Crystal	Case	Functional	Remark	Result
(104)[010] symmetric tilt grain boundary in WSi2 with the C11b structure	-	DFT-r2SCAN	not checked against measurements; the cut leaves faces that lie above the crystal's plain ones	work of separation 3.85 J/m²
Σ53 (6-41)[11-2] symmetric tilt grain boundary in fcc Cu	-	RPBE	not checked against measurements; the work of separation may be too high; may not be converged; may depend on the cell's size	work of separation 2.19 J/m²
Σ51 (117)[1-10] symmetric tilt grain boundary in CsCl-type NiAl	-	DFT-PBEsol	not checked against measurements	work of separation 4.02 J/m²
the (113)[1-10] symmetric tilt grain boundary in C11b MoSi2	-	DFT-r2SCAN	not checked against measurements	work of separation 3.18 J/m²
Σ13 (510)[001] symmetric tilt grain boundary in θ-CuAl2	-	DFT-r2SCAN	not checked against measurements; a lower structure may exist	work of separation 2.19 J/m²
asymmetric Σ3 [1-10] tilt boundary with (22-1) and (001) boundary planes in RhAl with the CsCl structure	-	RPBE	not checked against measurements	work of separation 2.94 J/m²
Σ29 (730)[001] symmetric tilt grain boundary in bcc Fe	-	DFT-PBEsol	not checked against measurements; the boundary has opposed moments; the cleaved cell has opposed moments	work of separation 4.18 J/m²
Σ13 (320) twin boundary in B20 CoSi	-	DFT-PBEsol	not checked against measurements; the cut leaves faces that lie above the crystal's plain ones	work of separation 4.11 J/m²
Ti-terminated C49 TiSi2(010) / 8 F atoms per nm² / Si2-terminated C49 TiSi2(010) junction	listed in order from bottom to top, close-packed rows aligned in plane	RPBE	the same calculation in r2SCAN missed its lab check; an idealized interface; the parted faces rebuild	work of separation (at the weakest cut) 0.46 J/m²
Σ51 (772)[1-10] symmetric tilt grain boundary in bcc W	-	DFT-PBEsol	not checked against measurements	work of separation 5.09 J/m²
Σ29 (520)[001] symmetrical tilt grain boundary in face-centered cubic aluminum	-	RPBE	not checked against measurements	work of separation 1.36 J/m²
asymmetric Σ3 [1-10] tilt boundary with (44-5) and (-2-27) boundary planes in IrAl with the CsCl structure	-	DFT-r2SCAN	not checked against measurements	work of separation 4.30 J/m²